When Al on Hf's site in HfZrO4 [Pc] (polar orthorhombic phase, Hf and Zr in alternate (001) planes, charge 0, spin 1/2, about C1 symmetry, nucleus: Zr with 7 O at 2.01 to 2.40 Å, 2.4 Å from the atom with the most spin) is calculated with DD-PBE0 on HSE06 geometries (remark: a lower, rearranged state exists), the quadrupole coupling eQVzz/h of ⁹¹Zr is -50.6 MHz and the net spin on the atom (in its Voronoi cell) is -0.006 electrons.
When a zirconium interstitial in m-ZrO2 (charge +3, spin 1/2, about C1 symmetry, nucleus: Zr with 7 O at 2.01 to 2.36 Å and 1 Zr at 2.57 Å, 2.57 Å from the atom with the most spin) is calculated with DD-PBE0 on HSE06 geometries (remark: not checked against measurements), the quadrupole coupling eQVzz/h of ⁹¹Zr is 36.9 MHz.